DFT results

formula; case; functional; remark; result
MgSiO3 in the amorphous state; reaction Si-O + HCl → Si-Cl + H-O of one molecule with one Si-O bond, at one 1.62 Å bond picked for a low product, with the attacked Si bonded to 4 O, and the leaving O to 1 Si and 2 Mg at angles of 93° and 145° to the bond; r2SCAN on r2SCAN+rVV10 geometries; "the same calculation in r2SCAN+rVV10 missed its lab check on reaction energies; a learned potential made the glass; other bonds change too; the search is unsure in glasses with a metal; the molecule splits at another bond first"; reaction energy (from the free gas and the empty glass, negative if favourable) 0.48 eV
the reaction Zr(C2H4)Br3* → ZrBr3* + C2H4* on Al-terminated D023-ZrAl3(110); -; optB88-vdW//rev-vdW-DF2; this method puts whole depositions too far uphill; reaction energy (each species adsorbed separately) 0.47 eV
the reaction NiCl2* → NiCl* + Cl* on Al/Ni-terminated NiAl(110) precovered with 7.5 CH3 per nm²; 0.94 nm² cell; RPBE//rev-vdW-DF2; "this method puts whole depositions too far uphill; the layer rearranges into a higher form than its reference, and a lower one may exist; the layer rearranges into a lower form than its reference; an adsorbed state may be short-lived; the layer has a lower arrangement that the search missed"; reaction energy (each species adsorbed separately) -1.16 eV
Ir(acac)* + H* ⟶ Ir* + Hacac* step on Ir(100); Hacac: acetylacetone (enol), acac: acetylacetonate; r2SCAN+rVV10//rev-vdW-DF2; this method puts whole depositions too far uphill; reaction energy (each species adsorbed separately) 0.32 eV
I elimination from adsorbed SiH2I2 to adsorbed SiH2I on Si-terminated PtSi(011) (lattice axes b < a < c) carrying 15.8 preadsorbed Si/nm²; 1.58 nm² cell; RPBE//rev-vdW-DF2; "not checked against measurements; the surface itself rearranges; the layer rearranges into a lower form than its reference; the search may have missed a lower arrangement of the layer"; reaction energy (each species adsorbed separately) -1.38 eV
bare ZrN(100); etch step ClF3(g) → Cl (on 1 Zr) + 3 F (each on 1 Zr) (ClF3 breaking its Cl-F bond), 1.36 nm² cell; rev-vdW-DF2//r2SCAN+rVV10; not checked against measurements; reaction energy (from the separated reactants to the product) -14.96 eV
GeSe in the amorphous state; reaction Ge-Ge + NH3 → Ge-NH2 + H-Ge of one molecule with one Ge-Ge bond, at one 2.5 Å bond picked for a low transition state, with the attacked Ge bonded to 4 Ge, and the leaving Ge to 3 Se and 1 Ge at angles of 92°, 93° and 148° to the bond; PBE0-D3(BJ) on r2SCAN+rVV10 geometries; "the same calculation in r2SCAN+rVV10 missed its lab check on reaction energies; a learned potential made the glass; other bonds change too"; reaction energy (from the free gas and the empty glass, negative if favourable) 0.51 eV
amorphous Y2O3; reaction Y-O + HCl → Y-Cl + H-O of one molecule with one Y-O bond, at one 2.22 Å bond picked as typical, with the attacked Y bonded to 6 O, and the leaving O to 4 Y at angles of 104°, 106° and 135° to the bond; r2SCAN on r2SCAN+rVV10 geometries; "the same calculation in r2SCAN+rVV10 missed its lab check on reaction energies; a learned potential made the glass; other bonds change too; the search is unsure in glasses with a metal; the molecule falls apart with no barrier; the attacked bond doesn't fully break; counted from a lower form of the glass"; reaction energy (from the free gas and the empty glass, negative if favourable) -0.18 eV
α-cristobalite SiO2(101) at a hydroxyl coverage of 4.9 nm⁻² (one OH per silanol Si); "reaction O-H* + O-AlMe2* → (O)2AlMe* + CH4 (later ligand exchange; following O-H* + AlMe3 → O-AlMe2* + CH4; the grafted Al is bonded to one O and one OH of the surface), 1.63 nm² cell"; HSE06-D3(BJ)//r2SCAN+rVV10 with a ωB97M-V cluster correction; not checked against measurements; "reaction energy (to the separated products) -0.68 eV; reaction energy (to the adsorbed products, before desorption) -0.90 eV; desorption energy of the gaseous product 0.21 eV"
the reaction AlH(CH3)* → Al(CH3)* + H* on Al/Cu-terminated η2-CuAl(001) (axes b < c < a); -; rev-vdW-DF2; this method puts whole depositions too far uphill; reaction energy (each species adsorbed separately) 0.35 eV
splitting of surface-bound HI into hydrogen and iodine adatoms on the (0001) face of ruthenium already carrying 5.9 C2H5 per square nanometer; 1.02 nm² cell; optB88-vdW//rev-vdW-DF2; not checked against measurements; reaction energy (each species adsorbed separately) -1.99 eV
the reaction acac* + H2O2* → Hacac* + OOH* on Cu(111); Hacac: acetylacetone (enol), acac: acetylacetonate; rev-vdW-DF2; not checked against measurements; reaction energy (each species adsorbed separately) -0.20 eV